Computed values

| Crystal | Space group | Case | Theory | Remark | Result |
|---|---|---|---|---|---|
| the aqueous cleavage of the Sn-O bond of Sn(OH)3-OSn(OH)3 (a cluster model of SnO2) by acid hydrolysis with H3O⁺ | - | 4 further explicit waters, etchant at 1 mol/L, hydrolysis | PBE0-D3(BJ)/SMD//B3LYP-D4 | this method missed its lab check; the metal has fewer neighbors than in many solids, so may react far more easily than its film; the metal may hold too few waters; ωB97M-V's barriers on metals are below measured ones; forms with a further bridge, which can be much lower, were left out | log10 of the Eyring rate per bond in s⁻¹ (25 °C, 1 mol/L of etchant) 5.3 |
| single Y adatom on clean tetragonal W2N(001) (β-Mo2N structure) | - | - | rev-vdW-DF2 | the surface is metastable, as it has a lower form | distance to the nearest N atom (at the easiest hop's saddle) 2.73 Å; height above the clean surface's outermost atom (at the easiest hop's saddle) 2.01 Å; Bader charge (at the easiest hop's saddle) 1.06 e; magnitude of its Hirshfeld spin moment (at the easiest hop's saddle) 0.00 μB |
| SiO2 (amorphous, surface OH: 4.1 nm⁻²) | - | band of the wag of CH2 bonded to two C (mixed with the C-C stretch of CH bonded to two C and Ru; bend of CH bonded to two C and Ru; one mode per cell) at the reacting site before the step O-H* + O-Ru(EtCp)* → (O)2Ru* + EtCpH (earlier: Ru(EtCp)(dmpd) binds at O-H and loses dmpd as Hdmpd; dmpd = 2,4-dimethylpentadienyl), 1.5 nm² cell | r2SCAN+rVV10 | not checked against measurements; one small patch, and a learned potential made the glass | infrared intensity (per cell, field normal to the surface) 0.0 km/mol |
| transition state of the gas-phase abstraction Al(CH3CH(CH3)O)(CH3)2 + CF3 → Al(CH3CH(CH3)O)(CH2)(CH3) + CHF3 | - | doublet path | ωB97X-D3(BJ) | - | magnitude of the imaginary frequency 1665 cm-1; total Hirshfeld charge on the first reactant's atoms 0.03 e; net spin population on the first reactant's atoms 0.49 |
| tetragonal RuO2 | No. 136 | Ar interstitial (Ar(i)), under 1 bar of Ar, if no compound forms | RPBE on rescaled r2SCAN geometries | not checked against measurements; run without spin, though r2SCAN would give the crystal moments; the small cell strains the interstitial, raising its energy | log10 of the solubility in Ar atoms per host atom (100 °C) -120.5; log10 of the solubility in Ar atoms per host atom (400 °C) -69.9; log10 of the solubility in Ar atoms per host atom (800 °C) -46.4 |
| Si_Hf + H near the interface of amorphous HfO2 on amorphous InGaZnO4 | - | 2.6 Å into the amorphous HfO2 from interface 1 | DFT (r2SCAN) | one site in one model; includes a wider rearrangement of the stack; not checked against measurements | binding energy (positive if bound) relative to interstitial H 5.6 Å into the amorphous HfO2 (Fermi level at the VBM of amorphous InGaZnO4) 0.24 eV |
| bare m-ZrO2(001) surface | - | ordered monolayer of the carboxylic acid C9H18O2 (R-COOH → RCOO* + H*, R = octyl, H* on a surface anion), 2.48 molecules per nm², 2 per cell | r2SCAN+rVV10 on rev-vdW-DF2 geometries | this kind of calculation missed its lab check; such changes were mostly too negative; the surface may rebuild to a lower form; includes a rearrangement of the surface | change in work function on coating (the step in the vacuum level, with no band bending) -1.42 eV |
| 4H-SiC | - | B on the C site next to Be on the Si site (B(C)–Be(Si)), 4H polytype, charge -2, spin 1/2, on the hexagonal site of Si and the quasi-cubic site of C, about Cs symmetry, nucleus: Si with 3 C at 1.89 to 1.91 Å and 1 B at 1.91 Å, 1.91 Å from the atom with the most spin, mean of 2 alike | PBEsol on HSE06 geometries | the isotropic part lacks core polarization | isotropic ²⁹Si hyperfine coupling a 14.8 MHz; axial ²⁹Si hyperfine coupling b (A∥ = a + 2b) -1.62 MHz |